DFT (r2SCAN) predicts that Fe2Co7Ni [C2/m, #12] has a states at the Fermi level per eV per atom of its element (Fe 3d) of 0.58, a states at the Fermi level per eV per atom of its element (Co 3d) of 0.76 and a states at the Fermi level per eV per atom of its element (Ni 3d) of 0.91.
DFT (r2SCAN) gives YCo4In [F-43m, #216] a states at the Fermi level per eV per atom of its element (Y 4d) of 0.38, a states at the Fermi level per eV per atom of its element (Co 3d) of 1.34, a states at the Fermi level per eV per atom of its element (In 5s) of 0.028 and a states at the Fermi level per eV per atom of its element (In 5p) of 0.56.
DFT (r2SCAN) gives Ag4AuSe2 [Cc] a states at the Fermi level per eV per atom of its element (Ag 4d) of 0.093, a states at the Fermi level per eV per atom of its element (Au 5d) of 0.087 and a states at the Fermi level per eV per atom of its element (Se 4p) of 0.58.
DFT (r2SCAN) gives MgZrCoPt [F-43m, #216] a states at the Fermi level per eV per atom of its element (Zr 4d) of 0.53, a states at the Fermi level per eV per atom of its element (Co 3d) of 0.18 and a states at the Fermi level per eV per atom of its element (Pt 5d) of 0.15.
DFT (r2SCAN) predicts that Ta3Ni7 [P-1] has a states at the Fermi level per eV per atom of its element (Ta 5d) of 0.75 and a states at the Fermi level per eV per atom of its element (Ni 3d) of 0.45.
DFT (r2SCAN) gives Rh3SnB [I4/mcm, #140] a states at the Fermi level per eV per atom of its element (Rh 4d) of 0.39, a states at the Fermi level per eV per atom of its element (Sn 5s) of 0.020, a states at the Fermi level per eV per atom of its element (Sn 5p) of 0.067 and a states at the Fermi level per eV per atom of its element (B 2p) of 0.047.
DFT (r2SCAN) predicts that Sc6GaS5 [C2/m, #12] has a states at the Fermi level per eV per atom of its element (Sc 3d) of 0.66, a states at the Fermi level per eV per atom of its element (Ga 4s) of 0.004, a states at the Fermi level per eV per atom of its element (Ga 4p) of 0.21 and a states at the Fermi level per eV per atom of its element (S 3p) of 0.058.
DFT (r2SCAN) gives Ca2AlGe3 [Pnma] a states at the Fermi level per eV per atom of its element (Ca 3d) of 0.16, a states at the Fermi level per eV per atom of its element (Al 3p) of 0.034, a states at the Fermi level per eV per atom of its element (Ge 4s) of 0.003 and a states at the Fermi level per eV per atom of its element (Ge 4p) of 0.23.
DFT (r2SCAN) predicts that CaFe6Al6 [Immm, #71] has a states at the Fermi level per eV per atom of its element (Ca 3d) of 0.37, a states at the Fermi level per eV per atom of its element (Fe 3d) of 0.58 and a states at the Fermi level per eV per atom of its element (Al 3p) of 0.24.
r2SCAN+rVV10 gives La3MgO [Pm-3m] a states at the Fermi level per eV per atom of its element (La 5d) of 0.91, a states at the Fermi level per eV per atom of its element (La 4f) of 0.090 and a states at the Fermi level per eV per atom of its element (O 2p) of 0.027.
DFT (r2SCAN) gives BaNi2In3 [Cmcm] a states at the Fermi level per eV per atom of its element (Ba 5d) of 0.67, a states at the Fermi level per eV per atom of its element (Ni 3d) of 0.75, a states at the Fermi level per eV per atom of its element (In 5s) of 0.029 and a states at the Fermi level per eV per atom of its element (In 5p) of 0.41.
DFT (r2SCAN) gives YAg3Al2 [Cmmm, #65] a states at the Fermi level per eV per atom of its element (Y 4d) of 0.83, a states at the Fermi level per eV per atom of its element (Ag 4d) of 0.054 and a states at the Fermi level per eV per atom of its element (Al 3p) of 0.36.